Simulation summary

- orthorhombic Ti2WNbO8 (#71), +1.5% uniaxial strain along [100]: DFT-LDA theoretical band-gap energy 0.00 eV